First-principles data

SnNb2MoS8 in P3m1; r²SCAN+rVV10; spin polarization near the Fermi level -38.62 %; largest on-site spin moment 0.477 μB
CoNi2InSb in P-6m2, Sn substituting for In, 1 in 6; DFT-HSE06; spin polarization near the Fermi level -29.34 %; largest on-site spin moment 1.557 μB
CoSn₂ in I4/mcm, #140, Cr_{Co}, 1 in 8; DFT-HSE06; spin polarization near the Fermi level 14.84 %; net spin magnetic moment per cell 11.66 μB; largest on-site spin moment 3.866 μB
Nb₂Co₃Sn(10-10) slab in P6₃/mmc, #194, 4.3 Å film; r²SCAN+rVV10 (remark: doubtful); spin polarization near the Fermi level -32.91 %
V₃Rh₅ in Amm2, #38, neutral v_{V} (site 2 of 3), 32-atom cell; DFT-r2SCAN; spin polarization near the Fermi level 7.95 %; largest on-site spin moment 1.634 μB
CsVS₂ in C2/c, #15; DFT-PBEsol (remark: doubtful); spin polarization near the Fermi level -54.53 %
FePt₂Ni(1 0 0) slab in I-4m2, #119, 5.6 Å film; AM05 (remark: doubtful); spin polarization near the Fermi level -49.08 %
CaRuFeSi2 in I-4m2, neutral Ru vacancy, 25-atom cell; DFT (LDA); spin polarization near the Fermi level -15.64 %; net spin magnetic moment per cell 2.017 μB; largest on-site spin moment 0.987 μB
PtMn in P4/mmm, #123, Ta_{Mn}, 1 in 16; DFT-HSE06; spin polarization near the Fermi level -8.15 %; net spin magnetic moment per cell 4.97 μB; largest on-site spin moment 4.299 μB
Pt3AgCu8, (001) film, about 13 Å thick ({111} on the underlying cubic axes), with Co for the outermost Cu; DFT-HSE06 (remark: doubtful); spin polarization near the Fermi level -0.20 %
Cs₂NaVI₆ in P-3m1, #164, neutral Naᵢ, 30-atom cell; r²SCAN+D3(BJ)-ATM; spin polarization near the Fermi level 99.61 %; net spin magnetic moment per cell 7 μB; largest on-site spin moment 2.406 μB
VO, (11-20)-oriented film, about 9 Å thick; rMS-RPBEl (remark: doubtful); spin polarization near the Fermi level 1.51 %; largest on-site spin moment 1.962 μB